With r2SCAN+rVV10, we obtain for Al on free-standing pristine 1L 1H-MoS2 under +4% biaxial strain (tensile) (relaxed adsorption geometry) (remark: the spin state depends on the k-mesh) a Hirshfeld moment of Al of 0.01 μB and a net spin moment of 1 μB. Calculations on the elementary step CH3C(C)C(CH3)CO* + * → CH2C(C)C(CH3)CO* + H* on Ru(10-15) with harmonic transition-state theory on optB88-vdW//rev-vdW-DF2 (remark: the same calculation in rev-vdW-DF2 missed its lab check on barriers) yield a log10 of the forward rate constant in s⁻¹ (200 °C) of 11.4, a log10 of the forward rate constant in s⁻¹ (300 °C) of 11.5, a log10 of the forward rate constant in s⁻¹ (400 °C) of 11.7 and a log10 of the backward rate constant in s⁻¹ (300 °C, per site at unit coverages) of 6.6. With scalar-relativistic PBE0, we obtain for an isolated F⁰–Sc⁰ atom pair (zero of energy at infinitely separated atoms, lowest electronic state obtained) (remark: not checked against measurements) an interaction energy (0.4 Å apart) of 863.7 eV, an interaction energy (0.45 Å apart) of 640.7 eV, an interaction energy (0.5 Å apart) of 471.5 eV, an interaction energy (0.6 Å apart) of 253.0 eV, an interaction energy (0.7 Å apart) of 139.4 eV and an interaction energy (0.8 Å apart) of 79.85 eV. With PBE0-D3(BJ) on r2SCAN+rVV10 geometries, we obtain for the reaction P-O + H2O → P-OH + H-O of one molecule with one P-O bond in BPSG dielectric containing three boron and two phosphorus atoms per 14 silicon atoms (represented by Si28B6P4O75) (one representative 1.56 Å P–O bond in a 147° P–O–Si linkage, with 4 O ligands on the attacked P and 1 P and 1 Si on the leaving O) (remark: barely checked against measurements; the glass is a bond-switching model; other bonds change too; probably about 0.2 eV too low, to judge by coupled cluster on molecules; the highest of 2 saddles; the H passes by way of another atom; includes the molecule's move from another atom, where it may react more easily; a higher saddle may lie on the way) an activation barrier (from the molecule's lowest state beside the bond) of 1.89 eV. Calculations on the C11b WSi2(110) / 4 atomic planes of hcp Ru(0001) / C11b WSi2(110) junction (ordered bottom → top, 1:3:1 lateral supercell, strained ≤2.5%, close-packed directions in parallel) with r2SCAN meta-GGA (remark: an idealized interface; a lower structure may exist) yield an interlayer spacing (between the lower WSi2 and the Ru) of 2.17 Å, a shortest Si-Ru distance (between the lower WSi2 and the Ru) of 2.35 Å and a shortest W-Ru distance (between the lower WSi2 and the Ru) of 2.69 Å. With HISS, we obtain for an S vacancy near the interface of an amorphous HfO2 layer on a WS2 monolayer (distance 1.5 Å from interface 1 into the WS2 monolayer, site bonded to 3 W atoms) (remark: one site in one model; the same calculation in HSE06 missed its lab check) an effective correlation energy U (charge -1) of 0.79 eV. With r2SCAN meta-GGA, we obtain for the Σ9 [1-10] (5 5 11)/(1 1 13) ATGB in fcc Rh (remark: not checked against measurements) a work of cleaving the perfect crystal on the boundary's planes of 5.35 J/m². Calculations on the gas-phase dissociation SnMe3(OPh)⁻ → SnMe2(OPh)⁻ + CH3 with ωB97M-V//ωB97X-D3(BJ) (remark: not checked against measurements) yield a dissociation energy at 0 K of 0.70 eV. With transition-state theory on HSE06-D3(BJ)//r2SCAN+rVV10, we obtain for the reaction O-H* + HfCl4 → O-HfCl3* + HCl at a full inhibitor layer of 3-hexyne (bound by hexyne + H* → C6H11*; 2.5 per nm²), less one molecule per cell, on amorphous HfO2 with 6.7 OH per nm² (1.19 nm² cell, gas at 10 Pa) (remark: not checked against measurements; one patch of a glass that a learned potential made; with estimated vibrations) a log10 of the net rate per site in s⁻¹, ignoring competing reactions (150 °C) of 4.2, a log10 of the net rate per site in s⁻¹, ignoring competing reactions (250 °C) of 4.1 and a log10 of the net rate per site in s⁻¹, ignoring competing reactions (350 °C) of 4.1. Calculations on the reaction Sn (second layer) + Si (top layer) → Sn (top layer) + Si (second layer) (direct exchange between the top two layers; the two bonded atoms swap places directly, with no adatom or vacancy to help) on H-terminated Si(001)-(2×1) under +1.5% biaxial strain (2.44 nm² simulation cell) with r2SCAN+rVV10 (remark: not checked against measurements) yield an activation barrier of 2.99 eV and a reverse barrier of 2.88 eV. Calculations on Al(EtCp)Cl2 adsorbed on Al/Ir-terminated IrAl(110) with optB88-vdW//rev-vdW-DF2 (remark: the same calculation in rev-vdW-DF2 missed its lab check on binding energies) yield a harmonic free energy of adsorption at 10 Pa (200 °C) of -1.45 eV, a harmonic free energy of adsorption at 10 Pa (300 °C) of -1.14 eV and a harmonic free energy of adsorption at 10 Pa (400 °C) of -0.83 eV. Calculations on cadmium on the silver sublattice at the γus configuration for (111) slip by 1/6[11-2] in Ag (Fm-3m) with PBEsol on r2SCAN geometries (remark: not checked against measurements) yield a segregation energy (on the site nearest the fault plane, negative if bound) of -0.027 eV. With r2SCAN+rVV10, we obtain for a van der Waals stack of 3 MoS2 monolayers arranged as AbA/BcB/CbC (stacking notation starts at the bottom, capitals mark anions) a spacing between the facing atomic planes of layers 1 and 2 (from the bottom) of 3.099 Å and a spacing between the facing atomic planes of layers 2 and 3 (from the bottom) of 3.119 Å. With r2SCAN-D4//ωB97X-D3(BJ), we obtain for the gas-phase dissociative electron attachment e⁻ + InBr3(OMe2) → InBr3⁻ + Me2O (remark: not checked against measurements) a thermochemical threshold energy at 0 K of -1.60 eV. Calculations on the gas-phase reaction SnCl3(OEt) → SnHCl3 + MeCHO with ωB97M-V//PBE0-D3(BJ) (remark: not checked against measurements) yield an activation enthalpy at 298 K (one step) of 205.2 kJ/mol, a Gibbs energy of activation at 298 K and 1 bar (one step) of 206 kJ/mol, a Gibbs energy of activation at 500 K and 1 bar (one step) of 206 kJ/mol and a Gibbs energy of activation at 700 K and 1 bar (one step) of 206 kJ/mol. With ωB97X-D3(BJ), we obtain for gaseous SnI4⁻ (doublet, anion of: tin tetraiodide) a shortest Sn-I distance (center to ligand) of 2.782 Å, a longest Sn-I distance (center to ligand) of 2.797 Å, a smallest I-Sn-I angle of 108 degrees and a largest I-Sn-I angle of 111 degrees. Calculations on the gas-phase ion-pair formation e⁻ + AlBr3(NCMe) → AlBr3⁻ + MeCN⁺ + e⁻ (NCMe: acetonitrile) with B2GP-PLYP-D3(BJ)//ωB97X-D3(BJ) (remark: not checked against measurements) yield a thermochemical threshold energy at 0 K of 11.79 eV. Calculations on an O atom (of a hydroxyl; neighbours Ga at 2.11 Å (which has 5 O), Zn at 2.11 Å (6 O), In at 2.19 Å (5 O); H at 0.969 Å; 0.97 Å from the defect) at interstitial H (charge +1; as a hydroxyl; nearest metals Ga at 2.6 Å, In at 2.6 Å, Zn at 2.6 Å, Zn at 2.9 Å and Ga at 3.2 Å) in amorphous InGaZnO4 (1 eV broadening, energy scale calibrated to ZnO's measured peak) with r2SCAN with half a core hole (remark: not checked against measurements; a learned potential made the glass; includes a lasting rearrangement of the glass) yield a peak cross-section of the O K-edge absorption (1st of 2 peaks) of 1.43 Mb and a peak cross-section of the O K-edge absorption (2nd of 2 peaks) of 0.93 Mb. With optB88-vdW//r2SCAN+rVV10, we obtain for the reaction C6H4N3* + H2 → benzotriazole + H* at a full inhibitor layer of benzotriazole (bound by benzotriazole + OH* → C6H4N3* + H2O; 2.1 per nm²) on amorphous SiO2 surface with an OH density of 4.1 nm⁻² (1.45 nm² periodic slab model) (remark: r2SCAN+rVV10 missed its lab check on layers' densities and losses; one patch of a glass that a learned potential made; the slab has a lower form) an activation barrier (from the adsorbed state) of 1.69 eV, a transition-state energy (relative to the separated reactants) of 1.57 eV, a reaction energy (from the separated reactants to the adsorbed products) of 0.13 eV, a reaction energy (from the separated reactants to the separated products) of 1.16 eV and a desorption energy of the gaseous product of 1.02 eV. With r2SCAN meta-GGA, we obtain for P migration by the interstitial mechanism in HfSiO4 (I41/amd) (path: the lowest for long-range travel along one line, charge -1) (remark: not checked against measurements) a migration barrier at a hydrostatic volume change of -1.5% of 0.953 eV, a migration barrier at a hydrostatic volume change of +1.5% of 0.987 eV, a migration barrier at +2% biaxial strain in the (001) plane of 0.805 eV, a migration barrier at -1% strain under uniaxial stress along [100] in the most favourable orientation of 1.064 eV and a migration barrier at +1% strain under uniaxial stress along [100] in the most favourable orientation of 0.975 eV. Calculations on an O atom (bonded to 1 In and 2 Ga; 3.39 Å from the defect) at interstitial H (charge +1; as a hydroxyl; nearest metals Ga at 2.4 Å, Ga at 2.5 Å, Ga at 2.6 Å, Ga at 2.6 Å and In at 2.7 Å) in amorphous In-Ga-Zn-O (In:Ga:Zn = 1:4:1) with r2SCAN meta-GGA (remark: not checked against measurements; a learned potential made the glass; without the cell's charged background, about 0.2 eV higher per unit of positive charge; with the core hole its sign may differ) yield an initial-state O 1s binding-energy shift (relative to its element's mean in the defect-free film) of -0.08 eV and an initial-state O 1s binding-energy shift (relative to the same atom without the defect) of 0.17 eV. Calculations on the appearance of H⁺ from gaseous HN3 under electron impact (co-products: NNN + 2 e⁻) (parent molecule: hydrazoic acid) with ωB97M-V//ωB97X-D3(BJ) yield a thermochemical threshold energy at 0 K of 17.23 eV. Calculations on the dissociation of adsorbed C2H2 into adsorbed CHC and H on the Ni/Si-terminated NiSi(111) surface with rev-vdW-DF2 yield a C-H distance in the transition state (breaking bond) of 1.88 Å, a magnitude of the transition state's imaginary frequency (rigid slab) of 682 cm-1, a net Bader charge on the adsorbate in the transition state of -2.08 e and a zero-point correction to the forward barrier of -0.21 eV. With r2SCAN meta-GGA, we obtain for a Zn atom (bonded to 4 O; 2.86 Å from the defect) at interstitial H (charge +1; as a hydroxyl; nearest metals Zn at 2.5 Å, Zn at 2.5 Å, Zn at 2.5 Å, Zn at 2.9 Å and Ga at 2.9 Å) in a-Ga-Zn-O (cation ratio Ga:Zn = 1:2) (remark: not checked against measurements; a learned potential made the glass; without the cell's charged background, about 0.2 eV higher per unit of positive charge; with the core hole its sign may differ) an initial-state Zn 1s binding-energy shift (relative to its element's mean in the defect-free film) of 0.14 eV and an initial-state Zn 1s binding-energy shift (relative to the same atom without the defect) of 0.08 eV. Calculations on La2Ru3Ge5 (Ibam) (r2SCAN structure, axes c < a < b) with LAK + Boltzmann transport with a constant relaxation time (remark: the same calculation in r2SCAN missed its lab check on Hall coefficients for a constant mean free path; so anisotropic that a polycrystal's value can lie far from the mean) yield an ordinary weak-field Hall coefficient at 295 K (negative if electron-like) (field along a) of 18.4 ×10⁻¹⁰ m³/C, an ordinary weak-field Hall coefficient at 295 K (negative if electron-like) (field along b) of 46.0 ×10⁻¹⁰ m³/C, an ordinary weak-field Hall coefficient at 295 K (negative if electron-like) (field along c) of -1.97 ×10⁻¹⁰ m³/C and an ordinary weak-field Hall coefficient at 295 K (negative if electron-like) (averaged over directions) of 20.8 ×10⁻¹⁰ m³/C. With r2SCAN + a Boltzmann size-effect model, we obtain for Ti2Rh (I4/mmm) (single-crystalline, (101) top surface, in-plane current with I ⟂ [010], specularity parameter p = 0 at all surfaces) (remark: not checked against measurements; its bulk resistivity comes from a calculation that missed its lab check) a square-wire resistivity at 295 K (5 nm wide) of 68.8 μΩ cm, a square-wire resistivity at 295 K (10 nm wide) of 41.5 μΩ cm and a square-wire resistivity at 295 K (20 nm wide) of 27.6 μΩ cm. Calculations on the reaction CH3C(CH2)CH3* → CH3C(CH2)CH2* + H* on Al/Sc-terminated Al3Sc(111) with optB88-vdW//rev-vdW-DF2 (remark: the same calculation in rev-vdW-DF2 missed its lab check) yield an activation barrier from the adsorbed reactant of 0.58 eV and an energy of the transition state relative to the gas-phase reactant of -0.11 eV. Calculations on a C atom (bonded to O and Ru, and to 3 W of the surface; one of 3 alike) of intact adsorbed tricarbonyl(2,3-dimethylbutadiene)ruthenium on bare W(110) surface (θ = 0.88 nm⁻²) with RPBE ΔSCF on r2SCAN+rVV10 geometries (remark: its lab check passed, but had no case like this; at best metastable, as a reacted form is lower) yield a core-level C 1s binding energy (from the Fermi level, calibrated to one measured line) of 284.79 eV. Calculations on the reaction ethanedithiol → C2H5S2* + H* (by S-H scission; ethanedithiol = 1,2-ethanedithiol) on bare Cu(111) (0.88 nm² cell) with rev-vdW-DF2//r2SCAN+rVV10 (remark: not checked against measurements) yield a reaction energy (from the separated reactants to the adsorbed products, with the surface annealed) of -1.64 eV. With r2SCAN+rVV10 with HSE06 band edges, we obtain for an interstitial Cl atom in ZnTe (chemical potentials referenced to the elemental phases) (remark: a lower state may be missing; not checked against measurements) a formation energy with Fermi level in mid gap of 0.60 eV and a most stable charge with Fermi level in mid gap of -1 e. Calculations on the reaction CH3CHC* → CH2CHC* + H* on Al-terminated θ-CuAl2(001) with rev-vdW-DF2 (remark: not checked against measurements) yield a reaction energy (each species adsorbed separately) of 0.19 eV. Calculations on an interstitial Fe atom in β-Ga2O3 with HSE06 hybrid DFT (remark: a lower state may be missing; less sure for a partly filled d or f shell; the host's gap may be too narrow; this method missed its lab check) yield a transition level above valence band (+3/+2) of 2.10 eV, a transition level below conduction band (+3/+2) of 2.12 eV, a transition level above valence band (+2/+1) of 3.45 eV and a transition level below conduction band (+2/+1) of 0.77 eV.